Relaxed structures from a DFT study of interstitial C near the interface of SiO2 on the polar faces of 4H-SiC (model 3)

They can include metastable forms and reference structures, such as a clean host or a free molecule. Learned potentials proposed many of the starting structures, and made any amorphous part.

A periodic cell (C92H8O62Si119), relaxed in r2SCAN:
281
Lattice="11.0972 0 0 -0.4268 11.089 0 -0.2774 0.1456 26.3739" pbc="T T T"
C 4.137 4.506 0.604
C 3.282 7.494 0.582
C 0.048 0.058 0.737
C 8.044 0.795 0.66
C 5.039 1.531 0.686
C 1.969 2.19 0.739
C 10.139 3.017 0.716
C 7.144 3.77 0.668
C 1.164 5.227 0.732
C 6.322 6.714 0.75
C 5.521 9.652 0.667
C 9.307 5.972 0.781
C 0.342 8.178 0.779
C 8.52 8.989 0.808
C 2.425 10.415 0.832
Si 3.726 2.758 1.222
Si 9.782 1.268 1.263
Si 6.747 2.032 1.297
Si 0.736 3.503 1.322
Si 8.858 4.247 1.309
Si 5.861 4.988 1.298
Si 2.875 5.747 1.256
Si 8.039 7.209 1.331
Si 5.022 7.947 1.29
Si 4.199 10.889 1.27
Si -0.096 6.461 1.355
Si 2.037 8.663 1.365
Si 10.238 9.451 1.394
Si 7.185 10.19 1.358
Si 1.634 0.55 1.609
C 9.737 1.278 3.189
C 6.734 2.023 3.187
C 3.73 2.763 3.153
C 0.754 3.5 3.216
C 8.862 4.238 3.204
C 5.867 4.983 3.186
C 2.891 5.733 3.168
C -0.09 6.461 3.24
C 8.024 7.219 3.218
C 5.017 7.944 3.187
C 7.173 10.166 3.229
C 4.176 10.89 3.186
C 2.046 8.668 3.251
C 10.184 9.428 3.272
C 1.621 0.546 3.399
Si 6.308 0.3 3.837
Si 8.446 2.51 3.825
Si 5.444 3.257 3.808
Si 2.465 4.002 3.816
Si 10.572 4.737 3.848
Si 7.584 5.476 3.826
Si 4.59 6.217 3.821
Si 6.731 8.434 3.837
Si 3.749 9.171 3.849
Si 3.351 1.05 3.873
Si 0.318 1.795 3.895
Si 1.617 6.945 3.861
Si 9.733 7.697 3.868
Si 0.774 9.888 3.934
Si 8.886 10.654 3.862
C 6.306 0.293 5.731
C 8.442 2.51 5.726
C 5.447 3.254 5.71
C 2.467 3.998 5.722
C 10.577 4.737 5.744
C 7.584 5.473 5.723
C 4.592 6.215 5.719
C 6.727 8.427 5.731
C 3.745 9.172 5.745
C 3.334 1.044 5.761
C 0.325 1.786 5.776
C 1.616 6.949 5.754
C 9.725 7.694 5.759
C 0.766 9.9 5.807
C 8.874 10.647 5.755
Si 6.729 2.02 6.343
Si 8.869 4.241 6.349
Si 5.871 4.982 6.339
Si 1.615 0.552 6.396
Si 9.717 1.283 6.376
Si 3.746 2.771 6.36
Si 0.762 3.512 6.377
Si 2.892 5.718 6.365
Si -0.091 6.462 6.379
Si 8.013 7.198 6.357
Si 5.02 7.935 6.36
Si 2.046 8.668 6.399
Si 10.148 9.414 6.403
Si 7.161 10.148 6.361
Si 4.176 10.893 6.373
C 6.725 2.014 8.227
C 3.736 2.767 8.243
C 8.875 4.243 8.232
C 5.866 4.98 8.226
C 8.015 7.197 8.241
C 5.013 7.93 8.249
C 7.158 10.139 8.25
C 1.607 0.55 8.29
C 9.719 1.276 8.253
C 0.764 3.508 8.267
C 2.885 5.719 8.257
C -0.088 6.469 8.27
C 2.038 8.671 8.288
C 10.146 9.416 8.294
C 4.165 10.888 8.256
Si 7.158 3.748 8.83
Si 10.99 0.054 8.925
Si 8.013 0.778 8.862
Si 5.007 1.532 8.867
Si 2.042 2.278 8.914
Si 10.149 2.998 8.873
Si 4.155 4.484 8.879
Si 1.182 5.233 8.907
Si 9.301 5.974 8.874
Si 6.309 6.707 8.859
Si 3.31 7.434 8.909
Si 0.331 8.19 8.934
Si 8.44 8.91 8.908
Si 5.446 9.653 8.877
Si 2.46 10.398 8.908
C 8.008 0.766 10.74
C 7.16 3.748 10.695
C 6.312 6.707 10.737
C 4.995 1.529 10.753
C 2.042 2.282 10.824
C 10.148 2.986 10.755
C 4.145 4.482 10.772
C 1.174 5.233 10.809
C 9.315 5.977 10.761
C 3.299 7.428 10.816
C 8.443 8.896 10.815
C 5.439 9.646 10.763
C 2.454 10.401 10.802
C 10.554 11.147 10.838
C 0.333 8.203 10.853
Si 6.722 2.016 11.286
Si 8.877 4.24 11.308
Si 5.872 4.978 11.301
Si 1.605 0.551 11.435
Si 9.674 1.289 11.44
Si 0.737 3.507 11.417
Si 8.016 7.152 11.426
Si 5.02 7.913 11.383
Si 7.15 10.132 11.383
Si 4.168 10.886 11.388
Si 3.759 2.774 11.462
Si 2.873 5.699 11.461
Si -0.087 6.472 11.457
Si 2.049 8.69 11.474
Si 10.132 9.425 11.492
C 6.716 1.993 13.097
C 8.901 4.251 13.13
C 5.852 4.981 13.118
C 1.607 0.577 13.318
C 0.706 3.512 13.307
C 5.022 7.879 13.259
C 7.13 10.107 13.258
C 4.184 10.881 13.275
C 9.628 1.302 13.391
C 3.785 2.78 13.444
C 2.868 5.681 13.413
C -0.064 6.484 13.379
C 8.014 7.103 13.352
C 2.082 8.712 13.402
C 10.114 9.44 13.428
Si 6.317 0.33 13.775
Si 6.733 8.348 13.84
Si 3.353 1.019 13.917
Si 0.266 1.785 13.877
Si 8.281 2.654 13.87
Si 5.644 3.298 13.89
Si 10.505 4.76 13.885
Si 7.53 5.263 13.877
Si 4.631 6.136 13.858
Si 2.394 3.936 14.025
Si 1.655 6.993 14.022
Si 9.699 7.673 14.004
Si 3.848 9.158 13.958
Si 0.759 9.957 14.006
Si 8.766 10.651 13.997
C 7.157 3.731 15.111
O 6.437 0.543 15.393
O 3.437 0.864 15.543
O 0.267 1.798 15.512
O 10.177 4.837 15.512
O 4.845 5.924 15.47
H 9.676 7.642 15.481
O 6.685 8.243 15.466
O 4.205 9.139 15.598
O 8.444 10.665 15.631
O 2.066 3.738 15.666
O 1.824 7.214 15.654
C 0.825 10.189 15.985
H 7.161 3.729 16.196
Si 5.53 8.731 16.494
Si 7.098 11.083 16.457
Si 1.091 2.735 16.552
O 0.081 9.555 16.708
Si 2.525 0.347 16.769
Si 10.501 4.926 17.093
Si 4.699 6.021 17.069
Si 1.883 6.772 17.213
O 6.283 9.933 17.283
O 7.899 1.177 17.473
O 1.909 1.692 17.467
O 0.007 3.477 17.493
O 3.164 5.839 17.483
O 0.57 5.937 17.459
O 5.19 7.513 17.503
O 5.504 4.836 17.796
O 2.939 10.717 17.931
O 9.331 5.523 18.046
O 1.9 7.87 18.401
Si 7.617 1.652 18.97
O 7.064 3.17 19.005
Si 5.758 4.101 19.212
O 10.576 7.672 19.429
Si 9.682 6.303 19.457
Si 2.671 10.575 19.521
O 6.55 0.681 19.727
O 4.513 3.178 19.686
Si 0.977 8.256 19.692
O 9.024 1.591 19.772
O 1.227 9.866 19.811
O 3.885 9.616 20
O 8.246 6.715 20.055
O 3.11 0.948 20.219
O 6.042 5.241 20.318
O 10.483 5.2 20.356
O 5.946 7.894 20.532
Si 3.914 2.206 20.849
Si 6.827 6.567 20.798
O 1.444 7.673 21.147
Si 4.846 8.936 21.102
Si 6.333 0.61 21.347
Si 9.107 1.691 21.377
O 5.11 1.58 21.747
O 2.987 3.076 21.831
O 9.461 3.196 21.795
Si 10.396 4.506 21.813
O 5.638 10.171 21.813
O 10.179 0.664 22.001
O 7.672 1.237 22.001
O 2.812 5.714 22.104
O 3.896 8.106 22.1
Si 2.514 7.296 22.301
O 7.126 6.375 22.381
O 0.723 4.144 22.455
Si 2.318 4.278 22.659
O 9.669 5.564 22.773
O 8.747 9.649 23.248
Si 8.284 5.997 23.433
Si 9.521 11.063 23.439
O 2.034 7.617 23.856
O -0.11 11.007 24.113
O 2.706 4.226 24.245
O 8.69 7.286 24.302
Si 8.072 8.747 24.413
O 9.056 0.846 24.46
O 7.802 4.91 24.5
O 6.465 8.618 24.516
O 5.296 4.155 24.601
O 7.149 2.435 24.656
O 3.973 9.133 24.686
O 5.986 11.107 24.657
O 4.102 6.429 24.761
Si 3.183 7.75 25.048
Si 3.939 4.848 25.117
Si 7.614 1 25.181
Si 6.774 3.885 25.189
Si 5.404 9.682 25.186
Si 0.836 0.392 25.557
O 1.376 1.967 25.692
O 8.553 9.446 25.782
O 1.759 10.548 25.781
H 4.769 1.659 25.96
H 9.894 3.185 25.991
H 0.835 5.366 26.007
H 6.063 6.857 26.029
H 9.065 6.132 26.066
H 0.065 8.335 26.055

A periodic cell (C92H8O62Si119, charge -2), relaxed in r2SCAN:
281
Lattice="11.0972 0 0 -0.4268 11.089 0 -0.2774 0.1456 26.3739" pbc="T T T"
C 4.135 4.505 0.61
C 3.299 7.487 0.606
C 0.051 0.056 0.722
C 8.045 0.796 0.653
C 5.04 1.528 0.683
C 1.973 2.188 0.732
C 10.143 3.016 0.705
C 7.137 3.765 0.666
C 1.173 5.225 0.73
C 6.329 6.713 0.746
C 5.526 9.652 0.669
C 9.313 5.969 0.764
C 0.351 8.174 0.769
C 8.525 8.987 0.794
C 2.426 10.412 0.817
Si 3.729 2.756 1.223
Si 9.786 1.267 1.255
Si 6.748 2.029 1.298
Si 0.741 3.501 1.317
Si 8.859 4.244 1.296
Si 5.862 4.986 1.299
Si 2.881 5.742 1.269
Si -0.089 6.457 1.347
Si 8.047 7.206 1.321
Si 5.034 7.945 1.299
Si 4.201 10.886 1.268
Si 2.044 8.66 1.362
Si 10.245 9.448 1.383
Si 7.191 10.19 1.352
Si 1.638 0.545 1.597
C 3.738 2.756 3.148
C 9.746 1.273 3.177
C 6.742 2.017 3.182
C 0.763 3.494 3.207
C 8.87 4.232 3.189
C 5.876 4.977 3.182
C 2.9 5.726 3.171
C -0.082 6.456 3.228
C 8.035 7.213 3.205
C 5.03 7.939 3.187
C 2.055 8.664 3.243
C 7.184 10.161 3.221
C 4.183 10.884 3.179
C 10.193 9.423 3.258
C 1.629 0.54 3.385
Si 6.317 0.292 3.835
Si 8.456 2.504 3.821
Si 5.453 3.25 3.809
Si 2.474 3.994 3.817
Si 10.581 4.73 3.842
Si 7.595 5.471 3.821
Si 4.602 6.212 3.823
Si 6.745 8.429 3.835
Si 3.76 9.165 3.848
Si 3.358 1.041 3.872
Si 0.327 1.787 3.89
Si 1.626 6.94 3.858
Si 9.743 7.693 3.861
Si 0.783 9.883 3.929
Si 8.897 10.649 3.857
C 6.318 0.283 5.723
C 8.456 2.499 5.715
C 5.461 3.243 5.703
C 2.481 3.986 5.713
C 10.592 4.727 5.731
C 7.6 5.465 5.71
C 4.608 6.207 5.71
C 1.63 6.942 5.742
C 9.739 7.687 5.746
C 6.744 8.42 5.72
C 3.759 9.164 5.735
C 8.887 10.639 5.744
C 3.346 1.032 5.752
C 0.338 1.775 5.765
C 0.778 9.892 5.796
Si 6.743 2.009 6.344
Si 8.884 4.229 6.345
Si 5.888 4.972 6.336
Si 1.628 0.541 6.399
Si 9.733 1.272 6.378
Si 3.759 2.757 6.361
Si 0.776 3.499 6.375
Si 2.907 5.708 6.359
Si -0.077 6.453 6.373
Si 8.028 7.19 6.354
Si 5.037 7.928 6.357
Si 2.06 8.661 6.397
Si 10.161 9.407 6.402
Si 7.175 10.14 6.364
Si 4.19 10.882 6.376
C 9.74 1.262 8.248
C 6.744 1.999 8.22
C 3.754 2.748 8.234
C 8.893 4.226 8.217
C 5.889 4.968 8.21
C 2.905 5.704 8.233
C -0.072 6.456 8.248
C 8.033 7.187 8.226
C 5.036 7.922 8.231
C 7.176 10.128 8.243
C 4.183 10.874 8.249
C 1.624 0.537 8.283
C 0.783 3.49 8.255
C 2.056 8.662 8.273
C 10.163 9.408 8.281
Si 7.178 3.733 8.829
Si 8.035 0.765 8.869
Si 5.026 1.514 8.873
Si 2.06 2.258 8.926
Si 10.169 2.983 8.875
Si 4.178 4.467 8.866
Si 1.201 5.218 8.892
Si 9.316 5.959 8.863
Si 6.328 6.696 8.856
Si 3.334 7.422 8.895
Si 0.347 8.179 8.927
Si 8.462 8.899 8.912
Si 5.464 9.643 8.885
Si 2.477 10.39 8.918
Si -0.51 11.13 8.941
C 8.036 0.751 10.738
C 5.02 1.506 10.748
C 10.172 2.97 10.748
C 7.183 3.729 10.686
C 4.176 4.458 10.735
C 9.328 5.955 10.73
C 6.334 6.695 10.723
C 2.065 2.257 10.829
C 1.197 5.215 10.77
C 3.33 7.41 10.772
C 0.35 8.187 10.816
C 8.47 8.883 10.807
C 5.461 9.634 10.764
C 2.473 10.39 10.8
C -0.514 11.132 10.848
Si 6.745 1.996 11.291
Si 8.9 4.223 11.308
Si 5.892 4.965 11.295
Si 0.764 3.496 11.416
Si 2.905 5.679 11.417
Si -0.074 6.454 11.42
Si 8.041 7.136 11.419
Si 5.036 7.9 11.387
Si 7.178 10.116 11.391
Si 4.182 10.867 11.417
Si 1.629 0.529 11.503
Si 9.705 1.273 11.459
Si 3.788 2.756 11.461
Si 2.071 8.662 11.45
Si 10.169 9.406 11.516
C 6.74 1.973 13.098
C 8.924 4.23 13.124
C 5.876 4.972 13.105
C 0.739 3.509 13.284
C 2.905 5.65 13.308
C -0.061 6.458 13.295
C 8.043 7.085 13.33
C 5.04 7.873 13.253
C 2.104 8.666 13.31
C 7.169 10.095 13.258
C 4.199 10.864 13.303
C 1.632 0.559 13.404
C 9.658 1.288 13.399
C 3.823 2.767 13.401
C 10.171 9.424 13.434
Si 6.34 0.304 13.781
Si 4.633 6.129 13.838
Si 6.759 8.329 13.825
Si 0.289 1.796 13.927
Si 8.306 2.637 13.873
Si 5.661 3.287 13.875
Si 10.538 4.758 13.876
Si 7.553 5.25 13.864
Si 1.671 6.954 13.898
Si 3.384 1.023 13.973
Si 2.444 3.938 13.976
Si 9.743 7.662 13.967
Si 3.819 9.136 13.991
Si 8.825 10.626 14.006
Si 0.878 9.896 14.162
C 7.172 3.723 15.101
O 6.477 0.522 15.395
O 4.818 5.919 15.448
H 9.732 7.623 15.445
O 6.772 8.223 15.447
O 0.17 2.045 15.533
O 10.209 4.867 15.496
O 1.815 7.038 15.461
O 3.511 1.073 15.595
O 2.198 3.753 15.608
O 4.29 9.078 15.604
O 8.489 10.662 15.642
C 1.312 9.979 15.926
H 7.17 3.73 16.187
Si 1.174 2.846 16.54
Si 5.615 8.683 16.488
Si 7.136 11.065 16.459
Si 2.545 0.322 16.702
O 1.281 8.949 16.908
Si 4.522 6.107 17.035
Si 10.609 5.152 17.053
Si 1.711 7.34 17.145
O 0.339 6.463 17.295
O 6.354 9.896 17.281
O 1.859 1.681 17.399
O 3.001 6.268 17.364
O 7.884 1.165 17.492
O 0.313 3.811 17.512
O 5.32 7.465 17.497
O 5.152 4.82 17.798
O 2.932 10.852 18.002
O 9.358 5.488 18.064
Si 7.497 1.688 18.946
O 6.857 3.169 18.898
O 1.854 7.621 18.865
Si 5.547 4.092 19.168
Si 9.601 6.3 19.469
Si 2.536 10.595 19.533
O 10.404 7.715 19.605
O 6.474 0.686 19.731
O 4.36 3.138 19.715
O 8.887 1.713 19.791
O 1.094 9.892 19.849
Si 0.836 8.263 19.88
O 8.105 6.638 19.994
O 3.764 9.653 20.055
O 2.944 0.937 20.335
O 5.895 5.204 20.298
O 10.384 5.199 20.411
O 5.804 7.856 20.566
Si 6.701 6.525 20.758
Si 3.795 2.182 20.894
Si 4.713 8.924 21.116
Si 6.241 0.585 21.342
Si 8.991 1.721 21.391
O 1.161 7.847 21.452
O 5.023 1.555 21.762
Si 10.31 4.496 21.849
O 5.56 10.143 21.817
O 2.945 3.106 21.91
O 9.335 3.209 21.876
O 10.108 0.705 21.974
O 7.584 1.197 22.021
O 2.623 5.766 22.135
O 3.755 8.12 22.14
O 7.058 6.335 22.344
Si 2.355 7.349 22.394
O 0.63 4.089 22.496
Si 2.22 4.303 22.687
O 9.617 5.549 22.843
O 8.749 9.666 23.235
Si 8.206 6.007 23.416
Si 9.508 11.09 23.408
O 1.985 7.604 23.995
O -0.117 11.051 24.082
O 2.636 4.28 24.276
O 8.632 7.301 24.27
Si 8.06 8.771 24.392
O 9.046 0.842 24.46
O 7.69 4.973 24.523
O 6.454 8.657 24.504
O 7.175 2.458 24.649
O 5.232 4.082 24.616
O 3.963 9.13 24.712
O 5.955 11.137 24.671
O 4.124 6.424 24.774
Si 3.908 4.845 25.122
Si 3.197 7.738 25.091
Si 7.607 1.012 25.175
Si 6.729 3.883 25.191
Si 5.392 9.7 25.188
Si 0.832 0.401 25.537
O 1.379 1.973 25.684
O 8.559 9.444 25.77
O 1.754 10.554 25.766
H 4.769 1.657 25.958
H 9.902 3.181 25.98
H 0.855 5.367 26.005
H 9.07 6.132 26.049
H 6.065 6.856 26.026
H 0.081 8.329 26.045

A periodic cell (C92H8O62Si119, charge +2), relaxed in HSE06:
281
Lattice="11.0972 0 0 -0.4268 11.089 0 -0.2774 0.1456 26.3739" pbc="T T T"
C 4.128 4.506 0.624
C 3.276 7.494 0.597
C 8.039 0.794 0.673
C 5.031 1.53 0.701
C 1.961 2.187 0.747
C 10.132 3.017 0.731
C 7.135 3.768 0.682
C 1.158 5.225 0.749
C 5.515 9.65 0.685
C 0.042 0.058 0.752
C 9.298 5.971 0.793
C 6.314 6.714 0.767
C 0.336 8.176 0.794
C 8.516 8.984 0.813
C 2.415 10.416 0.836
Si 3.717 2.755 1.234
Si 9.776 1.268 1.274
Si 6.739 2.03 1.306
Si 0.729 3.501 1.334
Si 8.85 4.245 1.318
Si 5.853 4.986 1.311
Si 2.866 5.747 1.27
Si 8.031 7.208 1.345
Si 5.015 7.946 1.302
Si 4.19 10.888 1.279
Si -0.103 6.458 1.365
Si 2.029 8.664 1.375
Si 10.232 9.45 1.403
Si 7.181 10.187 1.365
Si 1.629 0.549 1.621
C 9.729 1.275 3.199
C 6.726 2.02 3.197
C 3.722 2.76 3.164
C 0.746 3.497 3.228
C 8.853 4.235 3.214
C 5.859 4.979 3.199
C 2.884 5.731 3.18
C 8.015 7.215 3.231
C 5.009 7.941 3.199
C 7.167 10.162 3.238
C 4.168 10.887 3.196
C -0.099 6.458 3.251
C 2.038 8.665 3.262
C 10.175 9.425 3.283
C 1.614 0.543 3.413
Si 6.3 0.296 3.835
Si 8.437 2.507 3.825
Si 5.435 3.253 3.81
Si 2.457 3.999 3.818
Si 10.563 4.733 3.848
Si 7.576 5.473 3.828
Si 4.583 6.214 3.823
Si 6.722 8.431 3.837
Si 3.742 9.168 3.85
Si 3.344 1.047 3.875
Si 0.309 1.792 3.896
Si 1.608 6.942 3.861
Si 9.725 7.694 3.867
Si 0.766 9.885 3.933
Si 8.878 10.652 3.861
C 6.297 0.289 5.733
C 8.431 2.506 5.729
C 5.438 3.248 5.716
C 2.458 3.993 5.727
C 10.568 4.731 5.747
C 7.574 5.467 5.728
C 4.583 6.21 5.724
C 6.719 8.423 5.735
C 3.737 9.168 5.749
C 3.326 1.039 5.766
C 0.315 1.782 5.78
C 1.608 6.944 5.757
C 9.716 7.688 5.762
C 0.756 9.896 5.811
C 8.864 10.643 5.758
Si 6.719 2.015 6.335
Si 8.859 4.235 6.34
Si 5.861 4.976 6.331
Si 8.003 7.192 6.345
Si 5.012 7.93 6.349
Si 1.606 0.548 6.38
Si 9.706 1.28 6.364
Si 3.737 2.767 6.352
Si 0.753 3.507 6.366
Si 2.883 5.712 6.355
Si -0.1 6.455 6.365
Si 2.038 8.662 6.383
Si 10.137 9.409 6.387
Si 7.151 10.145 6.35
Si 4.169 10.888 6.362
C 9.707 1.273 8.248
C 6.715 2.007 8.229
C 3.727 2.76 8.244
C 8.864 4.235 8.231
C 5.855 4.972 8.226
C 8.004 7.189 8.235
C 5.006 7.924 8.245
C 7.147 10.135 8.248
C 1.597 0.546 8.287
C 0.753 3.502 8.267
C 2.875 5.709 8.255
C -0.098 6.459 8.264
C 2.03 8.664 8.281
C 10.133 9.409 8.288
C 4.158 10.883 8.252
Si 8.004 0.774 8.849
Si 7.148 3.741 8.816
Si 6.299 6.698 8.842
Si 10.976 0.052 8.891
Si 4.998 1.526 8.853
Si 2.033 2.276 8.892
Si 10.138 2.992 8.858
Si 4.146 4.475 8.866
Si 1.172 5.224 8.89
Si 9.289 5.966 8.854
Si 3.305 7.424 8.879
Si 0.32 8.18 8.896
Si 8.424 8.901 8.878
Si 5.436 9.648 8.861
Si 2.454 10.394 8.875
C 8.002 0.76 10.739
C 4.984 1.521 10.75
C 7.148 3.74 10.687
C 9.304 5.968 10.747
C 6.301 6.698 10.727
C 2.032 2.281 10.824
C 10.138 2.978 10.75
C 4.131 4.47 10.769
C 1.163 5.223 10.802
C 3.298 7.412 10.795
C 0.321 8.192 10.827
C 8.418 8.883 10.798
C 5.427 9.64 10.758
C 2.446 10.395 10.783
C 10.537 11.143 10.819
Si 6.713 2.011 11.268
Si 8.863 4.233 11.286
Si 5.86 4.969 11.281
Si 1.591 0.55 11.355
Si 9.663 1.291 11.429
Si 0.718 3.501 11.405
Si 2.862 5.69 11.435
Si -0.103 6.457 11.425
Si 8.002 7.135 11.403
Si 5.016 7.905 11.362
Si 2.052 8.667 11.381
Si 10.102 9.411 11.395
Si 7.135 10.13 11.361
Si 4.162 10.881 11.368
Si 3.753 2.762 11.45
C 6.705 1.986 13.084
C 8.888 4.244 13.112
C 5.835 4.972 13.101
C 5.011 7.872 13.243
C 7.12 10.101 13.242
C 1.585 0.554 13.304
C 0.693 3.501 13.312
C 8.003 7.089 13.333
C 4.17 10.874 13.275
C 9.625 1.306 13.413
C 2.857 5.688 13.386
C -0.077 6.477 13.352
C 2.081 8.693 13.368
C 10.089 9.428 13.399
C 3.767 2.76 13.466
Si 0.738 9.9 13.561
Si 6.313 0.327 13.762
Si 4.623 6.129 13.843
Si 6.724 8.337 13.818
Si 3.336 0.992 13.892
Si 0.26 1.783 13.894
Si 8.262 2.658 13.858
Si 5.639 3.293 13.878
Si 10.481 4.76 13.87
Si 7.513 5.251 13.855
Si 3.86 9.151 13.948
Si 2.387 3.958 13.986
Si 1.629 6.974 13.996
Si 9.683 7.645 13.966
Si 8.737 10.662 13.975
C 7.145 3.729 15.091
O 6.425 0.534 15.382
H 9.685 7.691 15.448
O 6.692 8.229 15.44
O 3.274 0.72 15.537
O 0.44 1.758 15.545
O 10.141 4.883 15.494
O 4.823 5.909 15.453
O 2.061 3.855 15.633
O 1.774 7.271 15.621
O 4.206 9.114 15.584
O 8.437 10.648 15.613
H 7.146 3.731 16.175
Si 7.084 11.066 16.447
Si 1.117 2.874 16.526
Si 5.54 8.698 16.472
C 0.598 10.633 16.928
Si 2.715 0.662 16.993
O -0.306 9.993 17.009
Si 10.463 4.981 17.076
Si 4.692 6.003 17.055
Si 1.869 6.803 17.176
O 6.275 9.909 17.256
O -0.04 3.51 17.434
O 0.57 5.952 17.421
O 7.903 1.139 17.468
O 2.072 2.006 17.532
O 3.147 5.888 17.459
O 5.214 7.484 17.48
O 5.447 4.789 17.776
O 3.034 10.867 18.041
O 9.332 5.586 18.051
O 1.849 7.953 18.315
Si 7.621 1.634 18.966
O 7.068 3.151 18.952
Si 5.771 4.085 19.2
O -0.494 7.709 19.423
Si 9.691 6.345 19.48
Si 2.706 10.61 19.644
O 6.542 0.687 19.729
O 9.036 1.549 19.746
O 4.541 3.163 19.716
Si 1.008 8.273 19.692
O 1.238 9.905 19.751
O 8.264 6.776 20.06
O 3.883 9.612 20.055
O 3.097 0.977 20.314
O 6.092 5.249 20.258
O 10.495 5.247 20.364
O 5.948 7.889 20.528
Si 6.844 6.572 20.793
Si 3.945 2.237 20.918
O 1.52 7.726 21.121
Si 4.882 8.93 21.142
Si 6.36 0.618 21.357
Si 9.138 1.674 21.356
O 9.513 3.181 21.713
O 5.134 1.572 21.778
Si 10.407 4.509 21.806
O 5.679 10.175 21.808
O 3.027 3.116 21.875
O 10.183 0.639 22.001
O 7.695 1.263 21.977
O 2.802 5.737 22.107
O 3.933 8.109 22.134
Si 2.543 7.315 22.325
O 0.736 4.155 22.436
O 7.127 6.345 22.364
Si 2.319 4.309 22.687
O 9.648 5.519 22.781
O 8.762 9.642 23.268
Si 8.27 5.979 23.439
Si 9.52 11.062 23.455
O 2.043 7.639 23.859
O -0.112 11.032 24.126
O 2.687 4.258 24.268
O 8.682 7.277 24.281
Si 8.077 8.74 24.426
O 9.039 0.842 24.459
O 7.771 4.912 24.51
O 6.471 8.626 24.531
O 5.276 4.146 24.622
O 7.138 2.434 24.67
O 3.978 9.133 24.706
O 5.98 11.107 24.676
O 4.093 6.432 24.779
Si 3.931 4.854 25.142
Si 3.184 7.756 25.069
Si 7.606 1.001 25.195
Si 6.755 3.88 25.204
Si 5.407 9.681 25.206
Si 0.833 0.399 25.574
O 1.375 1.968 25.722
O 8.559 9.415 25.803
O 1.75 10.553 25.805
H 4.76 1.657 25.977
H 9.888 3.184 26.007
H 0.829 5.362 26.025
H 6.054 6.859 26.047
H 9.052 6.135 26.078
H 0.059 8.333 26.072
